{"compound": "CdIn2SiP4", "space_group": "I-42m, no. 121", "method": "r²SCAN", "theoretical band gap [eV]": 1.7}
{"compound": "Rb4LiSn8TeI2Cl17", "space_group": "P1, no. 1", "method": "HSEsol", "theoretical band gap [eV]": 2.9}
{"compound": "CaP", "space_group": "P-62m, no. 189", "method": "HSE06", "theoretical band gap [eV]": 1.0}
{"compound": "downeyite (SeO2)", "method": "DD-RSH-CAM with spin-orbit coupling", "theoretical band gap [eV]": 6.6}
{"compound": "Na3Cu3SeS2", "space_group": "Cmcm", "method": "r2SCAN+rVV10", "theoretical band gap [eV]": 0.7}
{"compound": "Bi2SF4", "space_group": "R-3m, no. 166", "method": "HSE06+D3", "theoretical band gap [eV]": 3.2}
{"compound": "SiTeS", "space_group": "P21/c, no. 14", "method": "HSE06", "theoretical band gap [eV]": 2.7}
{"compound": "ordered Tl2Hg0.5Zn2.5Te4", "space_group": "C2, no. 5", "method": "r²SCAN", "theoretical band gap [eV]": 1.3}
{"compound": "CoNiP6", "space_group": "C2/m, no. 12", "method": "r²SCAN", "theoretical band gap [eV]": 0.0}
{"compound": "BaHfSe3", "space_group": "P63/mmc, no. 194", "method": "r2SCAN+rVV10", "theoretical band gap [eV]": 0.0}
{"compound": "SrZnSbF", "space_group": "R-3m, no. 166", "method": "r²SCAN", "theoretical band gap [eV]": 0.7}
{"compound": "Pb3BiAuS5", "space_group": "Cm, no. 8", "method": "HSE06", "theoretical band gap [eV]": 1.3}
{"compound": "KHI2", "space_group": "Pnnm", "method": "r2SCANh", "theoretical band gap [eV]": 5.2}
{"compound": "PtSnSe4", "space_group": "P-3m1, no. 164", "method": "HSE06+D3", "theoretical band gap [eV]": 0.1}
{"compound": "Mn6Al5Si6", "space_group": "I4/mmm", "method": "HSE06", "theoretical band gap [eV]": 0.0}
{"compound": "HgW2Re4Se8", "space_group": "P-1, no. 2", "method": "HSE06", "theoretical band gap [eV]": 1.2}
{"compound": "Al2O3", "space_group": "Cm, no. 8", "method": "HSE06", "theoretical band gap [eV]": 5.5, "experiment": "Al2O3 (phase not stated): band gap = 9.0 eV (approximate)"}
{"compound": "ScMgRuB6", "space_group": "Pbam, no. 55", "method": "HSE06", "theoretical band gap [eV]": 0.0}
{"compound": "Mg2Ni9Ga8", "space_group": "I4/m, no. 87", "method": "r²SCAN", "theoretical band gap [eV]": 0.0}
{"compound": "BO", "space_group": "I-42d, no. 122", "method": "HSE06", "theoretical band gap [eV]": 4.5}
{"compound": "Be2W3O8", "space_group": "P63mc, no. 186", "method": "HSE06", "theoretical band gap [eV]": 2.7}
{"compound": "AcP", "space_group": "P63/mmc, no. 194", "method": "r²SCAN", "theoretical band gap [eV]": 0.6}
{"compound": "Si4As2O11", "space_group": "P1, no. 1", "method": "G0W0 with spin-orbit coupling", "theoretical band gap [eV]": 8.3}
{"compound": "ordered Sn0.5Ge0.5S", "space_group": "P21/m, no. 11", "method": "HSE06", "theoretical band gap [eV]": 1.1}